DFT results

PBEsol predicts that MoRu in #187 has a unit cell dimension a of 2.740 Å, a c of 4.402 Å, a volumetric mass density of 11.43 g cm⁻³, a mean NN distance of 2.710 Å, a shortest center-to-vertex distance in the Mo coordination polyhedron of 2.710 Å and a d_max from Mo to its first coordination shell of 2.740 Å. optB88-vdW gives MgZnS₂ in #123 (on the lattice of MgZnSe2) (remark: doubtful) a mean density of states in a window of roughly ±0.2 eV centred on EF of 0.068 states/eV per atom.